Simulation summary

Formula  Space group  System  Method  Remark  Result
beta-Ga2O3  C2/m  interstitial N, charge -1, on the O site with 3 Ga at 1.84 to 1.94 Å, atom: Ga with 5 O at 1.95 to 2.10 Å and 1 N at 1.99 Å, 2.0 Å from the defect  PBEsol ΔSCF on r2SCAN geometries  such values missed their lab check, which had only other elements  core-level Ga 2p binding-energy shift (relative to the same site in the perfect crystal) -0.48 eV; core-level Ga 2p binding-energy shift (relative to the mean over Ga's sites in the perfect crystal) -0.55 eV
amorphous InGaZnO4 generated with a cooling rate of 3 K/ps  -  nearest metal to an H on metal at interstitial H (charge -1)  LAK ΔSCF on r2SCAN geometries  not checked against measurements; a learned potential made the glass; without the cell's charged background, about 0.2 eV higher per unit of positive charge; some sites include a lasting rearrangement of the glass; most sites probably have a lower form  core-level Ga 2p binding-energy shift (relative to its element's mean in the defect-free film, mean over 6 sites where that is Ga) -0.25 eV; core-level Ga 2p binding-energy shift (relative to its element's mean in the defect-free film, lowest of 6 sites where that is Ga) -0.42 eV; core-level Ga 2p binding-energy shift (relative to its element's mean in the defect-free film, highest of 6 sites where that is Ga) -0.09 eV